C11H12N2O2 (space group No. 2) by r2SCAN+rVV10 -> shortest C–H bond length 1.08 angstrom, shortest C–O bond length 1.22 angstrom, smallest nitrogen–nitrogen separation d_min 1.31 angstrom, shortest O–N bond length 1.36 angstrom, smallest carbon–carbon separation d_min 1.39 angstrom
Ba1 Ga2 Si2 Sr1 (space group No. 194) by DFT-r2SCAN (remark: metallic, and in good metals electrons carry most of the heat) -> K/G 1.26, longitudinal wave speed c_L 5.02 km/s, transverse sound velocity 3.12 km/s, Debye-averaged speed of sound 3.44 km/s, Debye temperature θ_D 349 K, glass limit of κ_lat 0.73 W m⁻¹ K⁻¹